Simulation summary

## TlVO3 (space group Pnma)
DFT (r2SCAN) results
cell volume per atom: 18.4 Å³/atom

## CuNi15Th16N32 (space group I4/m), neutral nitrogen vacancy defect
DFT (r2SCAN) results
ΔM_tot per vacancy: 0.46 μB

## CsZnP (space group P63/mmc)
the study of doping limits (r2SCAN, against HSE06's band edges) results
p-type doping limit relative to the valence band maximum: -0.42 eV
n-type doping limit (E_CBM − E_F): -0.53 eV

## ZnBeAlPN4(112) surface (space group I-4)
DFT (r2SCAN) results
remark: may be polar
surface energy σ: 2.69 J/m2

## Mg3Sc(AsO4)(SO4)3 (space group P-4m2)
DFT (r2SCAN) results
E_f: -2.15 eV/atom

## Y3PdCu (space group R3)
DFT (r2SCAN) results
E_f: -0.44 eV/atom

## FeCoH (space group P2/m)
DFT (r2SCAN) results
calculated band gap: 0.00 eV

## Sc2GeSe4 (space group Fd-3m)
DFT (r2SCAN) results
ε_∞ (r2SCAN): 13.20

## pyrochlore Tl2Ru2O7
DFT (r2SCAN) results
ΔE for O2 release: 0.91 eV per molecule

## GeSi (space group P-6m2)
r2SCAN+rVV10 results
magnetization M: 0.00 μ_B/atom

## Ca9Y2O12 (space group P-3m1)
hybrid DFT (HSE06) results
calculated band gap: 5.49 eV

## NbN(10-11) surface (space group P-62m), slab: large
the study of adsorption in BEEF-vdW (on RPBE's structures) results
BEEF-vdW error estimate for E_ads(H): 0.06 eV
BEEF-vdW error estimate for E_ads(N): 0.23 eV
BEEF-vdW ensemble uncertainty in the adsorption energy difference between H and N: 0.19 eV

## Cs2Ni5Co2O6(AsO4)2 (space group P-1)
r2SCAN+U+rVV10 results
bulk modulus: 79 GPa

## Pt6CuGa (space group Fm-3m)
DFT (r2SCAN) results
magnetization M: 0.00 μ_B/atom

## Al3TaW3N8 (space group Cmcm)
DFT (r2SCAN) results
magnetization M: 0.00 μ_B/atom

## PrErS3 (space group P2_1/m)
DFT (r2SCAN) results
bulk modulus: 82 GPa

## YBiO (space group P4/nmm)
r2SCAN+rVV10 results
E_f: -2.38 eV/atom

## chalcopyrite CuAlS2, phosphorus substitutional on sulfur
r2SCAN, against HSE06's band edges results
depth of the impurity acceptor level above the top of the valence band: 1.23 eV
ionisation energy of the defect's deepest level with respect to the closer band edge: 1.23 eV

## Sc2Zr2Tl4C3 (space group R-3m)
DFT (r2SCAN) results
magnetization M: 0.00 μ_B/atom

## TaMo4 (space group I4/m)
DFT (r2SCAN) results
G: 118 GPa
modulus of elasticity: 308 GPa

## MgAl2Ta2WN6 (space group Cmcm)
DFT (r2SCAN) results
cell volume per atom: 9.5 Å³/atom

## Zn2P2S6 (space group C2/m), chlorine substitutional on sulfur
the study of a defect in HSE06 (with r2SCAN+rVV10's lattice and size correction) results
HSE06 dopant donor ionization energy E_C − E_D: 1.50 eV
acceptor transition level of the defect above the valence band maximum (HSE06): 1.70 eV
deepest defect transition level measured from the nearer of the VBM and CBM (HSE06): 1.50 eV

## CaAu(BF4)F6 (space group P3)
r2SCAN+rVV10 results
cell volume per atom: 15.1 Å³/atom

## Cs3Al11O18 (space group P-3m1)
r2SCAN+rVV10 results
mass per unit volume: 4.17 g/cm³
energy above the lowest-energy combination of other phases: 54 meV per atom
cohesive energy per atom: 6.08 eV/atom

## Nd2Te3O12 (space group C2/c)
DFT (r2SCAN) results
remark: 4f levels left out
calculated band gap: 2.45 eV

## ScNb3O6 (space group P63/mcm)
DFT (r2SCAN) results
magnetization M: 0.00 μ_B/atom

## SrCaLaCu2ZnSi3 (space group P6_3mc)
DFT (r2SCAN) results
average vacancy-set energy: 1.91 eV

## Ta3Cu2C2 (space group R-3m)
DFT (r2SCAN) results
calculated band gap: 0.00 eV

## Ra2S (space group P-3m1), (01-11) surface
r2SCAN+D4 results
E_vac − E_F: 2.23 eV

## PdCuSb2 (space group P-3m1)
DFT (r2SCAN) results
cell volume per atom: 20.1 Å³/atom

## ZrOSe(001) surface (space group P4/nmm)
DFT (r2SCAN) results
IP: 6.50 eV

## Pb2ZnSi2O7 (space group Fddd)
DFT (r2SCAN) results
bulk modulus: 66 GPa